Computed values

* TaRe2S5Se, nanosheet, +2.4% uniaxial strain in its plane, at right angles to a shortest lattice vector, other dimensions held: DFT (PBE) nearest-neighbor distance averaged over all atoms 2.422 Å, separation of the outermost nuclei along the surface normal 3.229 Å, minimum first-shell distance around Se 2.540 Å, longest Se–neighbour distance in the first coordination sphere 2.577 Å